Simulation summary

Q: What does DFT-LDA give for orthorhombic NbCrAl (space group Amm2)?
A: The density is 6.75 g/cm³, the energy above competing phases is 64 meV/atom and the states at Fermi level is 0.67 per eV per atom.

Task: estimate the r2SCAN meta-GGA result for rhombohedral BaZn(CO₃)₂ (space group R3̄).
Answer: density 4.32 g/cm³, energy above competing phases 25 meV/atom and cohesive energy 5.56 eV/atom

Q: What does r2SCAN meta-GGA give for triclinic ScP₃O₉ (space group P1̄)?
A: The density is 2.38 g/cm³, the energy above competing phases is 9 meV/atom and the cohesive energy is 5.73 eV/atom.
In experiments on ScP3O9 (I-43d), the density is 2.48 g/cm³.

Q: What does r2SCAN+rVV10 give for rhombohedral BaNi (space group R3̄m)?
A: The density is 5.10 g/cm³, the energy above competing phases is 39 meV/atom, the cohesive energy is 3.53 eV/atom and the states at Fermi level is 0.67 per eV per atom.

Q: What does r2SCAN+rVV10 give for rhombohedral Li₃Y₅S₈ (space group R3̄m)?
A: The density is 3.70 g/cm³, the energy above competing phases is 5 meV/atom, the cohesive energy is 5.39 eV/atom and the states at Fermi level is 0.21 per eV per atom.

Q: What does r2SCAN meta-GGA give for trigonal GaGeO₃ (space group P3̄1m)?
A: The density is 5.05 g/cm³, the energy above competing phases is 46 meV/atom and the cohesive energy is 4.82 eV/atom.

Task: estimate the r2SCAN+rVV10 result for monoclinic AgBiW₂O₈ (space group C2/m).
Answer: density 8.57 g/cm³, energy above competing phases -7 meV/atom and cohesive energy 5.69 eV/atom

Q: What does r2SCAN meta-GGA give for La2Ir (space group I4/m)?
A: The density is 6.73 g/cm³, the cohesive energy is 5.61 eV/atom and the states at Fermi level is 0.669 per eV per atom.

Q: What does r2SCAN+rVV10 give for triclinic Tl₂Te₅O₁₃ (space group P1̄)?
A: The density is 6.99 g/cm³, the energy above competing phases is 28 meV/atom and the cohesive energy is 3.77 eV/atom.

Task: estimate the r2SCAN+rVV10 result for monoclinic ordered GeSe₀.₂S₀.₈ (space group P2₁/c).
Answer: density 4.38 g/cm³, energy above competing phases 25 meV/atom and cohesive energy 3.79 eV/atom

Task: estimate the r2SCAN meta-GGA result for orthorhombic CuMgO₂ (space group Cmme).
Answer: density 5.28 g/cm³, energy above competing phases 38 meV/atom and cohesive energy 4.66 eV/atom

Task: estimate the r2SCAN meta-GGA result for Au2In2TeS3 (space group C2).
Answer: density 6.53 g/cm³, energy above competing phases 112 meV/atom and cohesive energy 3.23 eV/atom

Task: estimate the DFT (PBEsol) result for orthorhombic Ta₅Ru₆Rh (space group Immm).
Answer: density 14.69 g/cm³, energy above competing phases 29 meV/atom and states at Fermi level 0.56 per eV per atom

Task: estimate the r2SCAN meta-GGA result for monoclinic Y₁₅VO₁₆(O₂)₈ (space group Cm).
Answer: density 5.19 g/cm³, energy above competing phases 97 meV/atom and cohesive energy 6.42 eV/atom

Task: estimate the r2SCAN meta-GGA result for epsilon-Fe₅Al₈.
Answer: density 4.81 g/cm³, energy above competing phases 44 meV/atom, cohesive energy 4.21 eV/atom and states at Fermi level 0.39 per eV per atom

Q: What does r2SCAN+U give for cubic In₃VO₆ (space group Ia3̄)?
A: The density is 6.56 g/cm³ and the energy above competing phases is 33 meV/atom.

Q: What does r2SCAN meta-GGA give for orthorhombic Y₂In (space group Pnma) (spin-restricted)?
A: The density is 5.63 g/cm³, the cohesive energy is 4.03 eV/atom and the states at Fermi level is 0.984 per eV per atom.

Q: What does r2SCAN meta-GGA give for orthorhombic V₆Mo₅Ir (space group Immm)?
A: The density is 9.56 g/cm³, the energy above competing phases is 7 meV/atom, the cohesive energy is 5.55 eV/atom and the states at Fermi level is 0.51 per eV per atom.

Task: estimate the r2SCAN meta-GGA result for monoclinic CaLaNiFeO₆ (space group Pc).
Answer: density 5.90 g/cm³, energy above competing phases -6 meV/atom and cohesive energy 5.63 eV/atom

Q: What does DFT (PBEsol) give for CuSb (space group P63/mmc)?
A: The density is 8.17 g/cm³, the energy above competing phases is 2 meV/atom and the states at Fermi level is 0.46 per eV per atom.

Task: estimate the r2SCAN meta-GGA result for cubic Pt₈Ga₇Sn₈Te (space group F4̄3m).
Answer: density 10.57 g/cm³, energy above competing phases 55 meV/atom, cohesive energy 4.39 eV/atom and states at Fermi level 0.28 per eV per atom

Q: What does r2SCAN meta-GGA give for tetragonal BaMg₈Zn₄ (space group I4/mmm)?
A: The density is 3.55 g/cm³, the energy above competing phases is 27 meV/atom, the cohesive energy is 1.77 eV/atom and the states at Fermi level is 0.37 per eV per atom.

Q: What does r2SCAN+U give for orthorhombic MnFeGaO₄ (space group Imma)?
A: The density is 5.33 g/cm³ and the energy above competing phases is 64 meV/atom.

Q: What does r2SCAN meta-GGA give for tetragonal ordered RhIn₀.₂Al₀.₈ (space group P4/mmm)?
A: The density is 8.82 g/cm³, the energy above competing phases is 4 meV/atom, the cohesive energy is 5.43 eV/atom and the states at Fermi level is 0.26 per eV per atom.

Task: estimate the DFT (PBEsol) result for orthorhombic BaRh₃Ge₂ (space group Imma).
Answer: density 9.22 g/cm³, energy above competing phases -53 meV/atom and states at Fermi level 0.32 per eV per atom

Q: What does r2SCAN meta-GGA give for NaIrBi (space group P4/nmm)?
A: The density is 10.28 g/cm³, the energy above competing phases is 178 meV/atom, the cohesive energy is 3.57 eV/atom and the states at Fermi level is 0.64 per eV per atom.

Q: What does r2SCAN meta-GGA give for tetragonal Co₂FeGe (space group P4/mmm)?
A: The density is 8.77 g/cm³, the energy above competing phases is 50 meV/atom, the cohesive energy is 4.65 eV/atom and the states at Fermi level is 0.24 per eV per atom.

Q: What does r2SCAN meta-GGA give for ThMn3Al2 (space group P6/mmm)?
A: The density is 6.82 g/cm³, the energy above competing phases is 47 meV/atom, the cohesive energy is 4.05 eV/atom and the states at Fermi level is 0.77 per eV per atom.

Task: estimate the r2SCAN meta-GGA result for monoclinic Ag₂Ti₆O₁₃ (space group C2/m) (spin-restricted).
Answer: density 4.64 g/cm³ and cohesive energy 6.24 eV/atom

Q: What does r2SCAN meta-GGA give for cubic Mn₃InC (space group Pm3̄m)?
A: The density is 7.10 g/cm³, the energy above competing phases is -44 meV/atom, the cohesive energy is 4.05 eV/atom and the states at Fermi level is 0.47 per eV per atom.

Q: What does r2SCAN+rVV10 give for monoclinic Ag₂HgGeTe₂S₂ (space group C2)?
A: The density is 6.34 g/cm³, the energy above competing phases is 47 meV/atom and the cohesive energy is 2.96 eV/atom.

Q: What does r2SCAN meta-GGA give for TlY17Ir6O36 (space group P1)?
A: The density is 6.93 g/cm³, the energy above competing phases is 86 meV/atom and the cohesive energy is 6.54 eV/atom.